Simulation summary

Al-substituted (112)[1-10] STGB (Si site) of C11b MoSi2, boundary loaded with 1.22 solute atoms per nm²; GGA-PBEsol (remark: not checked against measurements); segregation energy from the same sort of site in bulk MoSi2 (negative if bound) (most stable site): -0.10 eV